[PET-MAD-S 1.6 (machine-learned potential)] beryllium silicon nitride (BeSiN2) (space group P3m1, No. 156): ΔE relative to the Pna21 configuration = 166.7 meV/atom
[r2SCAN] CdHgS2 (space group P21, No. 4): ΔE relative to the Pna21 configuration = -0.375 meV/atom